Simulation summary

When the reaction phenol → OPh* + H* (by O-H scission, opening one of the surface's Si-N bonds) on amorphous Si3N4 surface with 4.3 NH2 nm⁻² and 4.3 NH nm⁻² (in-plane cell area 1.16 nm², pressure of the gas 10 Pa) is calculated with transition-state theory on ωB97M-V//r2SCAN+rVV10 (remark: r2SCAN+rVV10 missed its lab check on sticking probabilities; its edge-sharing tetrahedra may be unusually reactive; one patch of a glass that a learned potential made; the slab has a lower form), the Arrhenius activation energy of the reaction from the adsorbed state (250 °C) is 1.27 eV, the log10 of the rate constant of the reaction from the adsorbed state in s⁻¹ (250 °C) is 0.5, the log10 of the reverse rate constant in s⁻¹ (250 °C) is -3.2 and the log10 of the forward rate per site in s⁻¹, ignoring the reverse reaction (250 °C) is -3.3. When the reaction O-H* + Hf(MeCp)2Me(OMe) → O-Hf(MeCp)2(OMe)* + CH4 (Hf(MeCp)2Me(OMe) = methoxo(methyl)bis(methylcyclopentadienyl)hafnium) at a full inhibitor layer of bis(dimethylamino)dimethylsilane (bound by SiMe2(NMe2)2 + H* → SiC4H12N* + C2H7N; 2.1 per nm²) on amorphous SiO2 with 4.1 OH/nm² (in-plane cell area 1.45 nm², pressure of the gas 10 Pa) is calculated with transition-state theory on HSE06-D3(BJ)//r2SCAN+rVV10 (remark: not checked against measurements; one patch of a glass that a learned potential made; the slab has a lower form; with estimated vibrations), the Arrhenius activation energy of the reaction from the adsorbed state (250 °C) is 1.59 eV, the log10 of the rate constant of the reaction from the adsorbed state in s⁻¹ (250 °C) is -2.6, the log10 of the reverse rate constant in s⁻¹ (250 °C) is 7.5 and the log10 of the reaction probability per collision (250 °C) is -12.7. We ran transition-state theory on rev-vdW-DF2//r2SCAN+rVV10 on the reaction Hf(OtBu)4 → C16H35HfO4* + H* (by C-H scission; Hf(OtBu)4 = tetrakis(tert-butoxo)hafnium) at a full inhibitor layer of acetylacetone (enol) (bound by Hacac → C5H7O2* + ½ H2; 2.7 per nm²) on bare W(110) (1.48 nm² cell, gas at 10 Pa) (remark: not checked against measurements; with estimated vibrations) and found that its Arrhenius activation energy of the reaction from the adsorbed state (250 °C) is 2.53 eV, its log10 of the rate constant of the reaction from the adsorbed state in s⁻¹ (250 °C) is -14.6, its log10 of the reverse rate constant in s⁻¹ (250 °C) is 12.4 and its log10 of the reaction probability per collision (250 °C) is -29.8. We ran transition-state theory on optB88-vdW//r2SCAN+rVV10 on the reaction O-H* + HfCl4 → O-HfCl3* + HCl at a full inhibitor layer of (dimethylamino)trimethylsilane (bound by SiMe3(NMe2) + H* → SiC3H9* + C2H7N; 2.5 per nm²) on amorphous HfO2 with 6.7 OH/nm² (in-plane cell area 1.19 nm², pressure of the gas 10 Pa) (remark: not checked against measurements; one patch of a glass that a learned potential made; with estimated vibrations) and found that its Arrhenius activation energy of the reaction from the adsorbed state (250 °C) is 0.87 eV, its log10 of the rate constant of the reaction from the adsorbed state in s⁻¹ (250 °C) is 4.7, its log10 of the reverse rate constant in s⁻¹ (250 °C) is 8.4 and its log10 of the reaction probability per collision (250 °C) is -3.4. We ran transition-state theory on optB88-vdW//r2SCAN+rVV10 on the reaction HfCp(NMe2)3 → C11H22HfN3* + H* (by C-H scission; HfCp(NMe2)3 = (cyclopentadienyl)tris(dimethylamido)hafnium) on Ru(0001) precovered with one monolayer of H in threefold fcc hollows (in-plane cell area 1.01 nm², pressure of the gas 10 Pa) (remark: r2SCAN+rVV10 missed its lab check on sticking probabilities; a lower, reacted state exists; another reaction may be faster) and found that its Arrhenius activation energy of the reaction from the adsorbed state (250 °C) is 1.21 eV, its log10 of the rate constant of the reaction from the adsorbed state in s⁻¹ (250 °C) is 1.6, its log10 of the reverse rate constant in s⁻¹ (250 °C) is 10.6 and its log10 of the reaction probability per collision (250 °C) is -7.7. We ran transition-state theory on optB88-vdW//r2SCAN+rVV10 on the reaction [C6H6N]* + HfCl4 → Cl* + [C6H6N]HfCl3 at a full inhibitor layer of aniline (bound by aniline → C6H6N* + H*; 4.5 per nm²), less one molecule per cell, on clean C54-TiSi2(001) (in-plane cell area 1.57 nm², pressure of the gas 10 Pa) (remark: not checked against measurements; from a constrained structure, not a true saddle; the products lie above the transition state; the slab has a lower form; with estimated vibrations) and found that its Arrhenius activation energy of the reaction from the adsorbed state (250 °C) is 0.57 eV, its log10 of the rate constant of the reaction from the adsorbed state in s⁻¹ (250 °C) is 7.6 and its log10 of the reaction probability per collision (250 °C) is -4.2. When the reaction OH* + BuSH → SBu* + H2O (BuSH = butanethiol) on Cu native-oxide surrogate, Cu2O(100) with 5.6 bridging OH per square nanometer (in-plane cell area 1.43 nm², pressure of the gas 10 Pa) is calculated with transition-state theory on optB88-vdW//r2SCAN+rVV10 (remark: r2SCAN+rVV10 missed its lab check on sticking probabilities), the Arrhenius activation energy of the reaction from the adsorbed state (250 °C) is 0.57 eV, the log10 of the rate constant of the reaction from the adsorbed state in s⁻¹ (250 °C) is 7.0, the log10 of the reverse rate constant in s⁻¹ (250 °C) is 9.2 and the log10 of the reaction probability per collision (250 °C) is -3.3. We ran transition-state theory on optB88-vdW//r2SCAN+rVV10 on the reaction [C2H5O]* + Mo(CO)6 → [C2H5O]Mo(CO)5* + CO at a full inhibitor layer of ethanol (bound by EtOH + OH* → C2H5O* + H2O; 5.4 per nm²) on amorphous Al2O3 with 7.2 OH/nm² (in-plane cell area 1.11 nm², pressure of the gas 10 Pa) (remark: not checked against measurements; one patch of a glass that a learned potential made; the slab has a lower form; with estimated vibrations) and found that its Arrhenius activation energy of the reaction from the adsorbed state (250 °C) is 1.76 eV, its log10 of the rate constant of the reaction from the adsorbed state in s⁻¹ (250 °C) is -4.7, its log10 of the reverse rate constant in s⁻¹ (250 °C) is 13.0 and its log10 of the reaction probability per collision (250 °C) is -14.8. When the reaction HCOOH → CHO2* + H* (by C-H scission) on bare Mo(110) (1.12 nm² cell, gas at 10 Pa) is calculated with transition-state theory on optB88-vdW//r2SCAN+rVV10 (remark: r2SCAN+rVV10 missed its lab check on sticking probabilities), the Arrhenius activation energy of the reaction from the adsorbed state (250 °C) is 0.39 eV, the log10 of the rate constant of the reaction from the adsorbed state in s⁻¹ (250 °C) is 9.9, the log10 of the reverse rate constant in s⁻¹ (250 °C) is 4.9 and the log10 of the reaction probability per collision (250 °C) is 0.0. When the reaction H2 → H* + H* on bare Cu(100) (1.01 nm² cell, gas at 10 Pa) is calculated with transition-state theory on rev-vdW-DF2//r2SCAN+rVV10 (remark: r2SCAN+rVV10 missed its lab check on barriers), the Arrhenius activation energy of the reaction from the adsorbed state (250 °C) is 0.28 eV, the log10 of the rate constant of the reaction from the adsorbed state in s⁻¹ (250 °C) is 9.3, the log10 of the reverse rate constant in s⁻¹ (250 °C) is 5.3 and the log10 of the reaction probability per collision (250 °C) is -6.0. We ran transition-state theory on r2SCAN+rVV10 on the reaction RuCp2 → C10H9Ru* + H* (by C-H scission, on the surface's metal atoms; RuCp2 = bis(cyclopentadienyl)ruthenium) at a full inhibitor layer of trimethoxy(propyl)silane (bound by Si(nPr)(OMe)3 → SiC5H13O2* + CH3O*; 1.7 per nm²), less one molecule per cell, on bare TiN(100) (1.78 nm² cell, gas at 10 Pa) (remark: not checked against measurements; from a constrained structure, not a true saddle; with estimated vibrations) and found that its Arrhenius activation energy of the reaction from the adsorbed state (250 °C) is 0.57 eV, its log10 of the prefactor of the reaction from the adsorbed state in s⁻¹ (250 °C) is 12.8, its log10 of the rate constant of the reaction from the adsorbed state in s⁻¹ (250 °C) is 7.2 and its log10 of the reaction probability per collision (250 °C) is -1.2. We ran transition-state theory on r2SCAN+rVV10 on the reaction O-H* + RuO4 → O-RuO3(OH)* on disordered RuO2 layer on Ru(0001), with 3.8 OH per nm² (a model of ruthenium's native oxide) (1.57 nm² cell, gas at 10 Pa) (remark: this method missed its lab check on sticking probabilities; a structure isn't fully relaxed; includes a rearrangement of the surface; its electronic state is in doubt; one patch of a glass that a learned potential made) and found that its Arrhenius activation energy of the reaction from the adsorbed state (250 °C) is 0.61 eV, its log10 of the prefactor of the reaction from the adsorbed state in s⁻¹ (250 °C) is 13.1, its log10 of the rate constant of the reaction from the adsorbed state in s⁻¹ (250 °C) is 7.2 and its log10 of the forward rate per site in s⁻¹, ignoring the reverse reaction (250 °C) is 4.3. When the reaction N-H* + Mo(NtBu)2(NMe2)2 → N-Mo(NtBu)2(NMe2)* + HNMe2 (Mo(NtBu)2(NMe2)2 = bis(tert-butylimido)bis(dimethylamido)molybdenum) on AlN(0001) with 3/4 ML NH2 and 1/4 ML NH3 on the top-layer Al atoms (in-plane cell area 1.00 nm², pressure of the gas 10 Pa) is calculated with transition-state theory on rev-vdW-DF2//r2SCAN+rVV10 (remark: this method missed its lab check on sticking probabilities; a lower path may exist; crowded by its periodic images; the polar slab has an unscreened field), the Arrhenius activation energy of the reaction from the adsorbed state (250 °C) is 1.29 eV and the log10 of the rate constant of the reaction from the adsorbed state in s⁻¹ (250 °C) is -3.5. When the reaction Si-H* + HfCp(NMe2)3 → Si-Hf(C5H5)(NMe2)2* + HNMe2 (HfCp(NMe2)3 = (cyclopentadienyl)tris(dimethylamido)hafnium) on dimerized Si(100)-(2×1) surface saturated with one H atom per dimer atom (in-plane cell area 1.18 nm², pressure of the gas 10 Pa) is calculated with transition-state theory on optB88-vdW//r2SCAN+rVV10 (remark: r2SCAN+rVV10 missed its lab check on sticking probabilities), the Arrhenius activation energy of the reaction from the adsorbed state (250 °C) is 0.66 eV, the log10 of the rate constant of the reaction from the adsorbed state in s⁻¹ (250 °C) is 6.5, the log10 of the reverse rate constant in s⁻¹ (250 °C) is 12.5 and the log10 of the reaction probability per collision (250 °C) is -5.1. When the reaction O-H* + HfCpCl3 → O-HfCl3* + CpH (HfCpCl3 = trichloro(cyclopentadienyl)hafnium) on hydroxylated m-ZrO2(-111) with 4.5 × 10¹⁴ bridging OH/cm² (in-plane cell area 1.33 nm², pressure of the gas 10 Pa) is calculated with transition-state theory on ωB97M-V//r2SCAN+rVV10 (remark: r2SCAN+rVV10 missed its lab check on sticking probabilities; a higher saddle may lie on the way; includes a rearrangement of the surface), the Arrhenius activation energy of the reaction from the adsorbed state (250 °C) is 1.26 eV and the log10 of the rate constant of the reaction from the adsorbed state in s⁻¹ (250 °C) is 1.4. We ran transition-state theory on optB88-vdW//r2SCAN+rVV10 on the reaction Hf(OtBu)4 → C16H35HfO4* + H* (by C-H scission; Hf(OtBu)4 = tetrakis(tert-butoxo)hafnium) on bare Pt(111) (1.67 nm² cell, gas at 10 Pa) (remark: r2SCAN+rVV10 missed its lab check on sticking probabilities; its electronic state is in doubt) and found that its Arrhenius activation energy of the reaction from the adsorbed state (250 °C) is 0.74 eV, its log10 of the rate constant of the reaction from the adsorbed state in s⁻¹ (250 °C) is 5.8, its log10 of the reverse rate constant in s⁻¹ (250 °C) is 5.9 and its log10 of the reaction probability per collision (250 °C) is 0.0. When the reaction PH3 → PH2* + H* on dimerized Ge(100)-(2×1) surface saturated with one H atom per dimer atom (in-plane cell area 1.28 nm², pressure of the gas 10 Pa) is calculated with transition-state theory on HSE06-D3(BJ)//r2SCAN+rVV10 (remark: r2SCAN+rVV10 missed its lab check on sticking probabilities), the Arrhenius activation energy of the reaction from the adsorbed state (250 °C) is 1.37 eV, the log10 of the rate constant of the reaction from the adsorbed state in s⁻¹ (250 °C) is -1.6, the log10 of the reverse rate constant in s⁻¹ (250 °C) is 0.3 and the log10 of the forward rate per site in s⁻¹, ignoring the reverse reaction (250 °C) is -9.2. When the reaction O-H* + HfCl4 → O-HfCl3* + HCl at a full inhibitor layer of bis(dimethylamino)dimethylsilane (bound by SiMe2(NMe2)2 + H* → SiC4H12N* + C2H7N; 3.1 per nm²) on amorphous Ta2O5 with 4.7 OH/nm² (in-plane cell area 1.27 nm², pressure of the gas 10 Pa) is calculated with transition-state theory on optB88-vdW//r2SCAN+rVV10 (remark: not checked against measurements; an unconfirmed saddle; one patch of a glass that a learned potential made; the slab has a lower form; with estimated vibrations), the Arrhenius activation energy of the reaction from the adsorbed state (250 °C) is 1.35 eV, the log10 of the rate constant of the reaction from the adsorbed state in s⁻¹ (250 °C) is -2.2 and the log10 of the reaction probability per collision (250 °C) is -14.1. We ran transition-state theory on rev-vdW-DF2//r2SCAN+rVV10 on the reaction HfCl4 → HfCl3* + Cl* on clean cobalt (0001) surface (in-plane cell area 0.84 nm², pressure of the gas 10 Pa) (remark: this method missed its lab check on sticking probabilities) and found that its Arrhenius activation energy of the reaction from the adsorbed state (250 °C) is 0.12 eV, its log10 of the rate constant of the reaction from the adsorbed state in s⁻¹ (250 °C) is 11.2, its log10 of the reverse rate constant in s⁻¹ (250 °C) is 10.9 and its log10 of the forward rate per site in s⁻¹, ignoring the reverse reaction (250 °C) is 4.1.